According to r²SCAN ΔSCF on r²SCAN+rVV10 geometries, an F atom (in F6Mo; bonded to Mo, and to Zn of the surface; one of 3 alike) of reacted MoF6 (turned into F6MoO (with O from the slab, on Zn)) on hydroxylated wurtzite ZnO(10-10) with 3.0 terminal OH, 3.0 bridging OH and 3.0 H2O per nm² (adsorption density 0.75 nm⁻²) (remark: not checked against measurements; other products may be lower) has a F 1s BE shift (reference: F attached to Mo in MoF6 vapor) of -4.15 eV, a ΔBE_initial(F 1s) vs. F bonded to Mo in MoF6(g) of -3.06 eV and a final-state effect on the F 1s core-electron binding energy shift from F bonded to Mo in gaseous MoF6 of -1.09 eV.
According to RPBE//r²SCAN+rVV10, the removal of one surface atom as Al(g) on initially bare Al(100), after adsorbing 18.9 S per nm² (1.27 nm² cell) (remark: not checked against measurements; a rebuilt layer, which a real surface needn't reach; an upper bound) has a lowest-energy removal cost among the sites examined, any ligands taken off the surface of 4.49 eV.
According to r²SCAN+rVV10, a free-standing (010) film of 6 cation layers cut from monoclinic (P21/c) Hf0.5Zr0.5O2 (Hf and Zr in alternate planes, at +3% biaxial strain, bare) (remark: not checked against measurements; the k-mesh can miss a band edge) has a VBM depth below the mean vacuum level of the two faces of 7.94 eV and an electron affinity averaged over both surfaces of 4.04 eV.
According to RPBE//rev-vdW-DF2, Si2H6 adsorbed on Si-terminated CoSi2(111) precovered with 0.7 iPr-dad per nm² (1.49 nm² cell, iPr-dad: 1,4-diisopropyl-1,4-diazabutadiene) (remark: the same calculation in rev-vdW-DF2 missed its lab check on clean surfaces) has an adsorption energy (negative values indicate binding) of 0.21 eV.
According to ωB97M-V/SMD//B3LYP-D4, aqueous H2O2–NH3 oxidation of the Ge–H bond of Ge(GeH3)3–H as a molecular model of germanium (1 mol dm⁻³ preassociated etchant, 3 further water molecules treated explicitly, oxidation in one elementary step) (remark: this method missed its lab check; probably too high, as this functional overestimates saddles with a long O-O bond; ωB97M-V's barriers for Ge and SiGe are far above those from measured etch rates) has a ΔE‡_elec(gas) contribution to ΔG‡ (25 °C) of 126.0 kJ mol⁻¹, a continuum solvation contribution to the Gibbs energy of activation at 25 °C of -35.7 kJ mol⁻¹, a ZPE contribution to ΔG‡ at 25 °C of -1.1 kJ mol⁻¹, a thermal correction to ΔH‡ at 25 °C (ZPE not included) of 0.8 kJ mol⁻¹ and an entropic contribution (−TΔS‡) to the Gibbs free energy of activation at 25 °C of 56.6 kJ mol⁻¹.
According to rev-vdW-DF2//r²SCAN+rVV10, the etch step (*Ge)2(*GeH)Ge(SH) + HBr(g) → (*Ge)2(*GeH)GeBr + H2S(g) (HBr replacing SH) on slab of Ge(100)-(2×1) with one SH and one H bonded to every dimer, SH lining one side of the row and H the other (reactive Ge, pre-reaction bond lengths S 2.27, Ge 2.45, Ge 2.46, Ge 2.51 Å, 2.27 Å bond broken, 1.28 nm² supercell) (remark: r2SCAN+rVV10 missed its lab check on barriers) has an Ea (from the adsorbed state) of 0.52 eV, a ΔE‡ measured from the separated reactants of 0.13 eV and a reverse activation energy relative to the adsorbed products of 0.69 eV.
According to PBEsol, a single Ti self-adatom on Ti(0001) under 1.5% biaxial tension (remark: the same calculation in r2SCAN+rVV10 missed its lab check on metal adatoms) has an adatom binding energy relative to the free atom (negative = bound) of -5.002 eV.
According to PBEsol on HSE06 geometries, Sn_Y in bixbyite yttrium oxide (charge -2, spin 1/2, on the Y site with 6 O at a mean 2.28 Å, about C3 symmetry, nucleus: O with 3 Y at 2.18 to 2.29 Å and 1 Sn at 2.39 Å, 2.39 Å from the atom with the most spin, mean of 3 alike) (remark: this charge is never the stable one) has a ¹⁷O Fermi contact term of -1.22 MHz, a ¹⁷O dipolar hyperfine coupling T (A∥ = a_iso + 2T) of -3.50 MHz, a ¹⁷O quadrupole coupling constant of -1.68 MHz and an atomic spin population (Voronoi partitioning) of 0.033 electrons.
At the r2SCAN level, the (V_S + Al_Zn) complex in zinc-blende ZnS (F-43m) (ground-state configuration in each charge state) (remark: the pair may not be bound; not checked against measurements) shows a lowest principal value of the elastic dipole tensor for q = +1, EF = E_VBM (positive = expansive) of -7.9 eV, an elastic dipole tensor, middle principal component, q = +1, EF at VBM, positive if the defect expands the lattice of -1.1 eV and a P1 in the +1 charge state for EF = Ev (elastic dipole principal values ordered P1 ≥ P2 ≥ P3, positive for dilatation of the crystal) of -0.6 eV.
At the LAK ΔSCF on r²SCAN geometries level, an O atom (neighbours Zn at 1.88 Å (which has 3 O), In at 2.07 Å (5 O), In at 2.15 Å (5 O), Zn at 2.22 Å (5 O)) in a-InGaZnO (In:Ga:Zn = 2:1:3) (non-defective cell, melt-quench realization 3) (remark: not checked against measurements; a learned potential made the glass) shows a ΔBE(O 1s) relative to the O mean in the defect-free film of 0.21 eV.
At the harmonic transition-state theory on rev-vdW-DF2 level, the elementary step CH3OH* → CH2OH* + H* on PF3-covered Mo(110) with 3.6 preadsorbed PF3 per nm² (slab cell with a surface area of 1.12 nm²) (remark: this method missed its lab check on clean surfaces' barriers) shows a log10 of the forward rate coefficient in s⁻¹ at 200 °C of 5.9, a log10 of the forward rate coefficient in s⁻¹ at 300 °C of 7.0, a log10 of the forward rate coefficient in s⁻¹ at 400 °C of 7.8 and a log10(k_rev/s⁻¹) at 300 °C, per site at unit coverages of 2.4.
According to ωB97M-V/C-PCM//B3LYP-D4 with no outer waters and a literature proton hydration energy, the aqueous equilibrium [Au(C2H3O2)(H2O)] ⇌ [Au(C2H3O2)(OH)]⁻ + H⁺ (ligand, in any protonation state: acetate) (remark: the same calculation in ωB97M-V/SMD missed its lab check) has an acid ionization constant (pK_a) at 25 °C of 3.9.
At the r²SCAN+rVV10 level, the band of the wag of CH2 bonded to C and O (mixed with the umbrella of CH3 bonded to C; 3 modes per cell) at the reacting site after the step O-H* + Hf(OEt)4 → O-Hf(OEt)3* + EtOH on α-cristobalite SiO2(101) with 4.9 single silanols per nm² (1.6 nm² cell) (remark: such values missed their lab check in r2SCAN+rVV10; the product may have lower forms) shows a harmonic freq. (intensity-weighted avg.) of 1395 1/cm.
According to r²SCAN+rVV10//rev-vdW-DF2, the overall reaction WCl5(g) + (5/6) (CH3)3CNH2(g) → W(s) + (5/6) CH3CCH(g) + (5/6) HCN(g) + 5 HCl(g) (remark: this method missed its lab check, putting depositions too far uphill) has a ΔEel for the reaction of 5.73 eV, a Gibbs reaction energy at 200 °C, all gases at 1 bar each of 1.82 eV, a Gibbs reaction energy at 300 °C, all gases at 1 bar each of 1.14 eV and a Gibbs reaction energy at 400 °C, all gases at 1 bar each of 0.46 eV.
At the HSE06 level, a C dangling bond (backed by three Si) with added SH near the interface of Al2O3 on 4H-SiC(0001) (4H-SiC(000-1) C-face/Al2O3, interface no. 2, 1.1 Å on the semiconductor side) (remark: one site in one model; the passivant also bonds to other atoms; its depth differs with its charge) shows a net magnetic moment (spin only) in charge state 0 of 0.00 Bohr magnetons.
According to r2SCAN, an isolated [110] wire in vacuum, 0.79 nm in diameter, of Al3Hf (I4/mmm) (D0_22, 16-atom repeat unit (Al12Hf4), T = 300 K, axial transport) (remark: not checked against measurements; magnetic here, unlike the bulk, perhaps spuriously; another spin state competes; very sensitive to the Fermi level) has a G_ball (ΔEF = -0.2 eV) of 3.99 G₀, a G_ball (ΔEF = -0.1 eV) of 3.25 G₀, a G_ball (ΔEF = +0.1 eV) of 2.11 G₀ and a G_ball (ΔEF = +0.2 eV) of 2.32 G₀.